Formula & Method & Atomic volume [Å³ per atom] \\
\hline
PrInO$_3$ perovskite & hybrid DFT (HSE06) & 13.8 \\